Ba2NiB2O6(0 1 0) (C2/m), 7.9 Å thick; r2SCAN; maximum spin magnetic moment on a single atom 1.723 μB
NpSeO5, sheet; SOGGA; maximum spin magnetic moment on a single atom 1.096 μB
thallium manganese chloride(0 0 1) (Pnma), 7.2 Å thick; HSE12s; maximum spin magnetic moment on a single atom 4.630 μB
Cd2CoAs2O8 (P-1); r2SCAN; maximum spin magnetic moment on a single atom 2.672 μB